Simulation summary

* γ-H4NBr: HSE06+D3 m_e* 0.35 m0
* Cl2 H1 La1 (space group R3m, rhombohedral): rVV10 m_e* 4.18 m0